## F4FeO2Sb (Cc)
r2SCAN+U results
density: 3.38 g/cm3
energy above the convex hull of competing phases: 47 meV per atom

## Na2O9Os2 (R-3)
DFT-r2SCAN results
density: 4.89 g/cm3
energy above the convex hull of competing phases: 96 meV per atom
cohesive energy (E_coh): 4.55 eV/atom

## NaVSi2O6 (C2/c)
DFT-r2SCAN results
density: 3.52 g/cm3
energy above the convex hull of competing phases: -36 meV per atom
cohesive energy (E_coh): 6.04 eV/atom

## CuF6Fe2 (P-1)
r2SCAN+U results
magnetization M: 0.00 μB per atom

## Ca(O2)2 (P42/mnm)
DFT-r2SCAN results
mean atomic volume: 15.0 Å³/atom

## KFeF4 (I41/a)
r2SCAN+U results
density: 3.01 g/cm3

## As2Be3 (P-4m2)
DFT-r2SCAN results
magnetization M: 0.00 μB per atom

## Br2Ti (P-3m1)
r2SCANh results
calculated VBM–CBM gap: 2.14 eV